{"formula": "Lu2 O7 Sn2", "sg": "Fd3̄m", "case": "Zr-on-Lu substitution, defect formation energy minimized over growth conditions", "xc": "r2SCAN with HSE06 band edges", "formation energy E_f of the defect with charge +1 for a Fermi level at the top of the valence band [eV]": -2.13, "formation energy E_f of the defect with charge 0 for a Fermi level at the top of the valence band [eV]": 1.92, "formation energy E_f of the defect with charge -1 for a Fermi level at the top of the valence band [eV]": 6.10}
{"formula": "Cu1 O8 W2 Yb1", "sg": "P2/c", "case": "(001) slab, top layer a half-occupied layer of YbCu, then O", "xc": "r2SCAN", "E_vac − E_F [eV]": 3.3}
{"formula": "C5 Sc7", "sg": "C2/m", "case": "(001) slab, top layer Sc, then C", "xc": "r2SCAN", "average surface energy [J/m2]": 1.23, "mean direction-averaged surface stress (tensile positive) [N/m]": -0.2}
{"formula": "BaZrₓTi₁₋ₓO₃ (x = 0.905)", "sg": "Pm3̄m", "case": "disordered solid solution", "xc": "HSE06", "calculated band gap [eV]": 4.4}
{"formula": "F1 La3 N4 Si1", "sg": "Pnma", "case": "(010) slab, top layer La, then N, from the bulk band edges", "xc": "r2SCAN", "E_vac − E_CBM [eV]": 0.1}
{"formula": "Ge(Se₁₋ₓSₓ)₂ (x = 0.25)", "sg": "I4̄2d", "case": "disordered solid solution", "xc": "r2SCAN+rVV10", "E_form [eV/atom]": -0.3}
{"formula": "cubic Sc₂O₃", "sg": "Ia3̄", "case": "Al-on-Sc substitution, Wyckoff position 8a (0, 0, 0)", "xc": "r2SCAN with HSE06 band edges", "emission linewidth at 300 K for electron capture by the +1 charge state [eV]": 0.68}
{"formula": "As3 Ga1 In2", "sg": "I4̄m2", "case": "(100) slab, top layer As3 Ga1 In2, then As3 Ga1 In2", "xc": "r2SCAN+rVV10", "surface energy [J/m2]": 0.7}